Simulation summary

hexagonal SiC (P6_3mc), O_C at a 30° C-core Shockley partial on the (0001) basal plane, 4H polytype, Burgers vector 1/3⟨1-100⟩, line along ⟨11-20⟩, glide plane (0001), core structure: glide set, with its core atoms paired along the line, one defect per 12.3 Å of line by DFT (r2SCAN) => distance from O to its nearest atom (in the bulk, charge +2) 2 Å, Löwdin charge of O (in the bulk, charge +2) -0.68 e
cubic W (Im-3m), O interstitial at the 1/2⟨111⟩ edge dislocation, 1/2⟨111⟩(110) slip system, dislocation line along ⟨112⟩, one defect every 7.7 Å along the dislocation by DFT-PBEsol => distance from O to its nearest atom (in the bulk) 1.94 Å, Löwdin charge of O (in the bulk) -0.47 e
cubic Si (Fd-3m), oxygen interstitial at the Lomer edge dislocation, Burgers vector 1/2⟨110⟩, line along ⟨110⟩, glide plane (001), core structure: 5/7 ring, one defect per 15.4 Å of line by DFT (r2SCAN) (remark: the crystal between the cell's cores is strongly sheared) => distance from O to its nearest atom (at the core, charge 0) 1.65 Å, Löwdin charge of O (at the core, charge 0) -0.79 e, distance of its best site from the core's centre (charge 0) 2.4 Å, excess Voronoi volume of its best site in the clean core (charge 0) 9.9 %